{"compound": "(0001) surface of β-Si3N4 covered with NH2 (6.0 nm⁻²) and NH (6.0 nm⁻²)", "system": "reaction Ga-N-H* + SiH2I2 → Ga-N-SiH2I* + HI (next cycle's ligand exchange; following N-H* + GaMe3 → N-GaMe2* + CH4 and then N-GaMe2* + NH3 → N-GaMe(NH2)* + CH4 and then N-GaMe(NH2)* + NH3 → N-Ga(NH2)2* + CH4; the grafted Ga is bonded to one N and one NH2 of the surface), simulation box cross-sectional area: 1.50 nm2", "method": "r²SCAN+rVV10", "remark": "not checked against measurements", "adsorption energy before reaction (negative if bound) [eV]": -1.67, "reaction energy (from the separated reactants to the separated products) [eV]": -0.17, "reaction energy (from the separated reactants to the separated products, at the best site found) [eV]": -0.35, "reaction energy (from the separated reactants to the adsorbed products, before desorption) [eV]": -1.65, "desorption energy of the gaseous product [eV]": 1.48}
{"compound": "amorphous In-Ga-O with In:Ga = 1:2", "system": "In atom (bonded to 5 O; to 6 O without the defect; 2.72 Å from the defect) at an O vacancy (charge 0; the missing O was bonded to 1 In and 3 Ga; nearest metals Ga at 1.6 Å, Ga at 1.7 Å, Ga at 2.3 Å, In at 2.7 Å and Ga at 3.2 Å)", "method": "HSE06 on r²SCAN geometries", "remark": "such values missed their lab check, which had only other elements; a learned potential made the glass", "quadrupole coupling C_Q of ¹¹⁵In [MHz]": 259}
{"compound": "bare Rh(111) surface", "system": "band of the Rh-C stretch of CH2 bonded to C and Rh (one mode per cell) at the reacting site after the step ZnEt2 → ZnEt* + Et*, computational cell 1.0 nm² in area", "method": "rev-vdW-DF2", "remark": "not checked against measurements; the product may have lower forms", "infrared intensity (per cell, field normal to the surface) [km/mol]": 0.0}
{"compound": "reaction Ir(CH2CHCHCH2)(Cp)* → Ir(CH2CHCHCH2)* + (Cp)* on Ir(111) precovered with 5.6 NH per nm²", "system": "slab area 1.61 × 10⁻¹⁴ cm² per cell", "method": "r²SCAN+rVV10//rev-vdW-DF2", "remark": "the same calculation in rev-vdW-DF2 missed its lab check on clean surfaces' barriers; the layer rearranges into a lower form than its reference; the layer has a lower arrangement that the search missed; counts from the reactant's rearranged layer; the top may be too high, as its layer is in a higher form than the reactant's; the search may have missed a lower arrangement of the layer; DFT didn't follow the whole path", "activation barrier from the adsorbed reactant [eV]": 2.34}